Simulation summary

Calculations on the reaction In-O + H2 → In-H + H-O of one molecule with one In-O bond in amorphous InGaZnO4 (at one 2.19 Å bond picked as typical, with the attacked In bonded to 6 O, and the leaving O to 4 In at angles of 108°, 112° and 139° to the bond, in the product) with r2SCAN+rVV10 (remark: a learned potential made the glass; other bonds change too; reducing the cations instead may be far more favourable) yield an interatomic distance from the attacked In center to the leaving-group O of 3.05 Å, a distance of the molecule's attacking hydrogen atom from the attacked indium atom of 1.75 Å, a r(attacking H···transferred H) of 1.29 Å and a distance d(O–H) between the leaving and transferred atoms of 1.00 Å.